Simulation summary

When Y2MgB6 (space group P6/mmm) is calculated with GGA-PBEsol, the density of states within about 0.2 eV of the Fermi level is 0.369 states/eV per atom, the shear modulus (Hill average) is 145.8 GPa, the Young's modulus (Hill average) is 337.1 GPa, the elastic constant C11 is 384.1 GPa, the elastic constant C12 is 57.53 GPa and the elastic constant C13 is 65.04 GPa.
We ran evGW@r2SCAN on LaBaNaBr6 (space group P3) and found that its calculated band gap is 7.07 eV.
When Rh5Cu (space group P4/mmm) (at 4 GPa) is calculated with r2SCAN+rVV10, the density of states within about 0.2 eV of the Fermi level is 1.215 states/eV per atom.
When TiVSiGe3 (space group C2) is calculated with r²SCAN, the electron-phonon coupling constant λ is 0.243 and the electrons' mean free path at 300 K is 11.35 nm.
We ran EAM (force field) on Au8CuCo (space group Cmmm) (remark: not the ground state) and found that its lowest optical phonon at the zone centre (negative if imaginary) is 53.14 cm⁻¹.
We ran MACE-MPA-0 (machine-learned potential) on HfLa2MgO6 (space group R3) and found that its shear modulus (Hill average) is 63.99 GPa, its Young's modulus (Hill average) is 159.3 GPa, its elastic constant C11 is 245.7 GPa, its elastic constant C12 is 111.0 GPa, its elastic constant C13 is 52.24 GPa and its elastic constant C33 is 112.7 GPa.
We ran GGA-PBEsol on Fr2PIBr4 (space group I4mm) and found that its lowest optical phonon at the zone centre (negative if imaginary) is 27.46 cm⁻¹, its mean electronic relative permittivity is 3.833, its long-wavelength refractive index (mean over directions) is 1.958 and its birefringence (extraordinary less ordinary index) is -0.152.
We ran r²SCAN on TaMoN2 (space group P-6) and found that its energy of formation is -0.87 eV/atom.
When Mo2NbTaP4 (space group Pmm2) is calculated with GGA-PBEsol, the energy of formation is -0.90 eV/atom.
When Al3As2Sb (space group P31m) is calculated with HSE06, the calculated band gap is 1.58 eV.
When PtZrGe (space group F-43m) (under 1.5 GPa pressure) is calculated with GLLB-SC, the calculated band gap is 1.55 eV.
When GaPtYSr (space group Amm2) is calculated with r2SCAN-L, the calculated band gap is 0.00 eV.
When PtSrTe (space group I4_1md) is calculated with WC, the energy of formation is -1.06 eV/atom.
We ran LDA on Al3CuPtRu (space group I4/mmm) (remark: doubtful: it includes the strain energy of another functional's geometry) and found that its energy of mixing from Ru2CuAl3 and Pt2CuAl3 in the P4/mmm structure is -42.05 meV/atom.
When InBSb2 (space group C222) is calculated with r²SCAN, the density of states within about 0.2 eV of the Fermi level is 0.449 states/eV per atom and the mean Fermi velocity is 8.044 10⁵ m/s.
We ran MGGAC on NbCu3Se3Te (space group R3m) and found that its hole mass (harmonic mean over directions) is 0.604 m_e.
When GaBa (space group R-3m) (uniaxial [11-20] strain of +3%) is calculated with LDA, the energy relative to the unstrained cell is 4.245 meV/atom and the uniaxial stress, positive in tension is 1.457 GPa.
When Sn2Rh (space group Fm-3m) is calculated with PET-MAD-S 1.6 (machine-learned potential), the longitudinal speed of sound in a polycrystal is 3.987 km/s, the transverse speed of sound in a polycrystal is 1.910 km/s and the elastic Debye temperature is 231.2 K.
When CaPdCuGe2 (space group I-4m2) is calculated with GGA-PBEsol, the density of states within about 0.2 eV of the Fermi level is 0.453 states/eV per atom, the shear modulus (Hill average) is 33.36 GPa, the Young's modulus (Hill average) is 89.47 GPa, the elastic constant C11 is 145.8 GPa, the elastic constant C12 is 43.90 GPa and the elastic constant C13 is 80.76 GPa.
When HfTaGe4 (space group C2/m) is calculated with WC, the density of states within about 0.2 eV of the Fermi level is 0.450 states/eV per atom.
When PbRh4La4Si3 (space group I4mm) (in the Y4Rh4PbSi3 lattice) is calculated with r²SCAN, the density of states within about 0.4 eV of the Fermi level is 0.773 states/eV per atom.
When TiZrPtSe6 (space group P312) is calculated with r2SCAN+rVV10, the mean electron mass is 1.07 m_e.
We ran HSE06 on SrBa2S3 (space group Immm) and found that its calculated band gap is 3.17 eV.
When Cd2GeSiSb4 (space group I-4) is calculated with PET-MAD-S 1.6 (machine-learned potential), the volume is 30.8 Å³/atom.
When Ti2NiGa (space group P4/mmm) is calculated with MACE-MPA-0 (machine-learned potential), the energy of formation is -0.40 eV/atom.
When ZnY2BaSe5 (space group I4/mcm) is calculated with PET-MAD-S 1.6 (machine-learned potential), the elastic constant C44 is 29.00 GPa, the Poisson's ratio (Hill average) is 0.280, the longitudinal speed of sound in a polycrystal is 4.187 km/s, the transverse speed of sound in a polycrystal is 2.316 km/s and the elastic Debye temperature is 261.9 K.
When RuLuNaH6 (space group F-43m) (+6.75% shear, axes [110] and [001]) is calculated with AM05, the energy relative to the unstrained cell is 6.659 meV/atom and the shear stress is 3.434 GPa.
When SnPbTe2 (space group R3m) (uniaxial ε_[1-100] = +2.4%, ε⊥ = 0) is calculated with HSE06, the calculated smallest direct gap is 1.434 eV, the energy relative to the unstrained cell is 3.148 meV/atom and the uniaxial stress, positive in tension is 1.179 GPa.
When VRuF6 (space group R-3) is calculated with GGA-PBEsol, the lowest optical phonon at the zone centre (negative if imaginary) is 128.5 cm⁻¹.
When SnPb2STe2 (space group P3m1) ((0001)-plane biaxial strain: -1.6%) is calculated with LDA (remark: without LO-TO splitting), the top optical phonon is 183 cm-1.
When Cu4PtTa (space group F-43m) is calculated with HSE06, the lowest optical phonon at the zone centre (negative if imaginary) is 94.57 cm⁻¹.
When Ga4NP2Sb (space group P3m1) (uniaxial [1-100] strain of -1%) is calculated with vdW-DF2, the density of states within about 0.2 eV of the Fermi level is 0.119 states/eV per atom.